First-principles data

We ran MACE-MPA-0 (machine-learned potential) on Hf3Co2Si4 (110) (C2/m, #12) (7.1 Å thick layer) and found that its surface energy is 2.07 J m⁻².
When CoYSb2 (100) (P4/nmm, #129) (8.5 Å thick layer) is calculated with optB88-vdW, the theoretical electronic band gap is 0.00 eV.
We ran r2SCAN+SOC on Ga2Au2HfLa (11-20) (P-6m2, #187) (4.4 Å thick layer) and found that its density of states within about 0.2 eV of the Fermi energy is 1.074 states/eV per atom.
When V substituting for Li in LiLa2FeO6 (R-3) (1 in 4) is calculated with r2SCAN (remark: not the ground state), the total spin moment per cell is 14 Bohr magnetons and the largest single-site spin moment (m_max) is 3.148 Bohr magnetons.
When Ta_Sc in Co3ScB2 (P6/mmm, #191) (1 of 6 replaced) is calculated with PBEsol, the density of states within about 0.4 eV of the Fermi energy is 0.570 states/eV per atom.
When Mn_Sc[0] in RuMnScSi2 (I-4m2, #119) (calculated in a cell of 25 atoms) is calculated with HISS, the density of states within about 0.4 eV of the Fermi energy is 0.294 states/eV per atom, the spin polarisation in the vicinity of the Fermi level is -2.67 %, the total spin moment per cell is 19.77 Bohr magnetons and the largest single-site spin moment (m_max) is 4.542 Bohr magnetons.
When BiSnIn2Cu4 (Pmm2, #25) is calculated with PBEsol, the density of states within about 0.4 eV of the Fermi energy is 0.319 states/eV per atom, the Hill shear modulus is 35.85 GPa, the aggregate Young's modulus Y (VRH) is 94.63 GPa, the highest Gamma-point phonon wavenumber of the calculated cell is 231.3 cm⁻¹, the mixing energy relative to Cu4Sn3Bi and Cu4In3Bi in the Pmm2 structure is -15.38 meV/atom and the Poisson's ratio from the Hill-averaged bulk and shear moduli is 0.320.
When SnSi3Ge4C8 (Fmm2) is calculated with HSE06, the formation enthalpy is 0.20 eV/atom.
We ran LDA on Al4Ni5Sc (P4/mmm, #123) (remark: doubtful: it includes the strain energy of another functional's geometry) and found that its formation enthalpy is -0.64 eV/atom.
When SnRh2Ba (10-10) (P63/mmc, #194) (3.9 Å thick layer) is calculated with PBEsol, the surface energy is 1.26 J m⁻².
When Ag2SiAs2 (I-42d, #122) is calculated with r2SCAN, the theoretical electronic band gap is 0.35 eV.
We ran HSEsol on Rh_Ru[0] in RhRuTe4 (P21/c, #14) (calculated in a cell of 24 atoms) and found that its density of states within about 0.4 eV of the Fermi energy is 0.489 states/eV per atom.
We ran r2SCAN on SnGeSe4 (101) (P-42c, #112) (10.1 Å thick layer) and found that its theoretical direct band gap is 1.436 eV.
When V_S[0] (site 2 of 4) in a sheet of PtHf3S8 (vs. pure elements, 36 atoms/cell) is calculated with r2SCAN, the E_f is 2.88 eV.
When Al6Zn2Fe (P-62m, #189) is calculated with HSE06, the theoretical electronic band gap is 0.00 eV.
When Cu3La2Si (10-10) (P63/mmc, #194) (4.8 Å thick layer) is calculated with r2SCAN, the surface energy is 1.01 J m⁻².
When Pb_P (next to 2 P) in HgP2 (P43212, #96) (1 of 32 replaced) is calculated with HSE06, the theoretical largest spacing between adjacent energy levels near the Fermi level is 0.584 eV and the theoretical occupied-unoccupied gap is 0.000 eV.
When AlRuMnTi (F-43m, #216) is calculated with r2SCAN (remark: doubtful), the a-axis lattice constant is 6.107 Å.
When CdK2Cs2P2 (R-3m, #166) is calculated with HSE06, the C44 is 4.51 GPa, the Poisson's ratio from the Hill-averaged bulk and shear moduli is 0.312, the polycrystalline longitudinal sound velocity is 2.809 km s⁻¹, the polycrystalline shear wave velocity is 1.467 km s⁻¹ and the Debye temperature from elastic constants is 141.3 K.
When a neutral Sc vacancy (site 3 of 3) in Sc2S3 (R-3) (30-atom cell) is calculated with PBEsol (remark: doubtful: the moment doesn't fit the electron count, so bands are partly filled on this k-mesh), the total spin moment per cell is 1.127 Bohr magnetons and the largest single-site spin moment (m_max) is 0.120 Bohr magnetons.
When a neutral Hf vacancy in Be2Hf (P6/mmm) (36-atom cell) is calculated with r2SCAN, the density of states within about 0.4 eV of the Fermi energy is 0.503 states/eV per atom.
When SnCuPt4 (100) (C2/m, #12) (4.4 Å thick layer) is calculated with HSE06 (remark: doubtful: it includes the strain energy of another functional's geometry), the surface energy is 1.40 J m⁻².
When SnVS4 (Imma, #74) is calculated with r2SCAN, the formation enthalpy is -0.70 eV/atom.
We ran PBEsol on Bi_Si in SiP2O7 (P21/c, #14) (1 of 4 replaced) (remark: doubtful) and found that its total spin moment per cell is 0.333 Bohr magnetons and its largest single-site spin moment (m_max) is 0.057 Bohr magnetons.